| Formula | Symmetry | System | Method | Remark | Result |
|---|---|---|---|---|---|
| In2 Mg1 O6 V1 | R3 | neutral vacancy on the In sublattice (site 2 of 2), cell size N_atoms = 40 | r2SCAN | doubtful: the cell's symmetry or starting geometry may have kept it from a lower structure | D(E) averaged from about 0.4 eV below to about 0.4 eV above EF 0.114 states/eV per atom; degree of spin polarisation around EF 73.12 % |
| KAsS3 | P1 | Cl substituting for S (2-fold site), 1 in 18 | MACE-MPA-0+D3(BJ) (machine-learned potential) | doubtful: it relaxed to a cell whose proportions differ from the given one's by over 8% | ΔE_sub -0.60 eV |
| Al3 Cu1 Ni2 Y3 | - | thin (10-10)-oriented layer, around 12 Å in thickness, indices relative to the ordered structure's axes, outermost Y exchanged for La | HSE12 | - | electron work function 2.40 eV |
| NbMnIrAl | F-43m | (110) surface, 10.7 Å film | HSE06 | - | magnetization M 0.40 Bohr magnetons per atom |
| (11-20)-oriented Ca1 Li4 Sb2 surface | R-3m | thickness t = 9.3 Å | TASK | - | electron affinity χ 1.88 eV |
| L10 NbIr | - | - | rev-vdW-DF2 | - | D(E) averaged from about 0.4 eV below to about 0.4 eV above EF 0.833 states/eV per atom |
| In5 Rh1 Yb1 | P4/mmm | neutral vacancy on the Rh sublattice, cell size N_atoms = 28 | r2SCAN | doubtful: the average over energy may be far from the value at the Fermi level itself, and can even change the other way | D(E) averaged from about 0.4 eV below to about 0.4 eV above EF 1.317 states/eV per atom |
| Se5 Zr1 | Cmcm | 2D slab, 1-layer slab | vdW-DF2 | - | cleaving energy 0.22 J/m2 |
| (100)-oriented Mo1 Ta7 surface | I4/mmm | thickness t = 6.9 Å | r2SCAN | - | surface energy γ 2.65 J/m2 |
| Se10 Sn2 Ti1 Zr2 | C2/m | 2D slab, 1-layer slab | r²SCAN+D3(BJ) | - | valence band maximum below the vacuum level 6.00 eV |
| (100)-oriented Mo1 Nb5 Ti2 surface | I4/mmm | thickness t = 6.8 Å | r2SCAN | - | D(E) averaged from about 0.2 eV below to about 0.2 eV above EF 1.228 states/eV per atom |
| ZnRe2O8 (zinc perrhenate) | P-3m1 | 2D slab, 1-layer slab | LDA | - | electron affinity χ 4.94 eV |
| Hf3 Pt2 Sc1 | - | thin (110)-oriented layer, roughly 8 angstroms thick, using the ordered phase's crystallographic axes | rev-vdW-DF2 | - | electron work function 3.52 eV |
| Ag3 Cu1 F8 | R-3m | - | PBEsol | - | maximum spin magnetic moment on a single atom 0.659 Bohr magnetons |
| Ag2 Pd3 Y3 | P63/mcm | - | PET-OMAD-S (machine-learned potential) | - | G_Hill 15.60 GPa; Hill-averaged Young's modulus 43.78 GPa; second-order elastic constant C11 114.1 GPa; second-order elastic constant C12 58.47 GPa; second-order elastic constant C13 48.55 GPa; second-order elastic constant C33 138.8 GPa |
| Ag2 Au7 Cu1 | Pm | - | EAM (force field) | - | G_Hill 32.93 GPa; Hill-averaged Young's modulus 92.20 GPa; maximum zone-centre phonon frequency ω_max of the modelled cell 159.3 cm-1; νH 0.400; longitudinal sound velocity vl (polycrystalline) 3.428 km s⁻¹; speed of sound (shear waves, polycrystal) 1.401 km s⁻¹ |
| Ca (calcium metal) | - | thin (0001)-oriented layer, around 13 Å in thickness | PBEsol | - | D(E) averaged from about 0.2 eV below to about 0.2 eV above EF 1.463 states/eV per atom |
| Co2Cu3Al2 | R3m | - | EAM (force field) | without LO-TO splitting | highest phonon wavenumber at q = 0 (without LO–TO splitting) 289 cm-1 |
| Nb3CrAl2C2 | P3m1 | Zn substituting for Al (15-fold site), 1 in 8 | rMS-RPBEl | doubtful: it includes the strain energy of another functional's geometry | ΔE_sub 0.54 eV |
| (110)-oriented Co2 Ga1 Ge1 surface | Fm-3m | thickness t = 8.1 Å | HSE06 | doubtful: it includes the strain energy of another functional's geometry | surface energy γ 1.08 J/m2 |
| (100)-oriented Al1 Cu2 Zr5 surface | I4/mmm | thickness t = 10.7 Å | r2SCAN | - | computed band gap 0.00 eV |
| N5 Ta1 W4 | P-6m2 | neutral vacancy on the W sublattice (site 2 of 2), cell size N_atoms = 40 | PBEsol | - | D(E) averaged from about 0.4 eV below to about 0.4 eV above EF 0.398 states/eV per atom |
| Co1 I3 | R-3 | 2D slab, thickness of 2 layers | HSE12s+SOC | - | computed Eg (direct) 1.507 eV |
| Al1 As1 Ga2 S3 | Cm | - | MACE-MPA-0 (machine-learned potential) | - | ΔEf -0.64 eV per atom |
| Au2 In1 Zn2 | P4/mbm | - | HSE06 | doubtful: it includes the strain energy of another functional's geometry | ΔEf -0.16 eV per atom |
| S6 Se1 Zn7 | Cm | neutral vacancy on the S sublattice (site 5 of 6), cell size N_atoms = 28 | HSE06 | - | computed largest energy gap near the Fermi level 2.860 eV; computed energy gap between occupied and unoccupied states 2.860 eV |
| (110)-oriented Cu2 Se4 Sn1 Tl2 surface | Fmm2 | thickness t = 16.0 Å | HSE06 | doubtful: the cells may differ in a second way, such as a distortion that only some of them made, so their differences needn't come from the stated change | computed Eg (direct) 1.511 eV |
| Fe5 Ni1 Pt6 | Cmmm | neutral antisite Fe on the Pt sublattice (next to 6 Fe, 2 Ni and 4 Pt), cell size N_atoms = 36 | HSE12s | - | D(E) averaged from about 0.4 eV below to about 0.4 eV above EF 0.269 states/eV per atom; degree of spin polarisation around EF -31.26 %; net spin magnetic moment per cell 64.89 Bohr magnetons; maximum spin magnetic moment on a single atom 3.770 Bohr magnetons |
| Ag1 Au1 Ga2 Se4 | I-4 | - | PBEsol | - | cell parameter a 5.882 angstrom; unit-cell parameter c 11.20 angstrom |
| H4 Na2 Ni1 | I4/mmm | - | LDA | - | D(E) averaged from about 0.4 eV below to about 0.4 eV above EF 0.151 states/eV per atom |
| Ca1 Cd1 Cu4 Si2 Te8 | Amm2 | - | GAM | - | computed band gap 0.56 eV |
| Ag1 La2 Si1 | P21/m | neutral vacancy on the Ag sublattice, 32-atom cell, μi = μi(pure element) | SevenNet-0 (machine-learned potential) | - | defect formation enthalpy ΔHf 0.57 eV |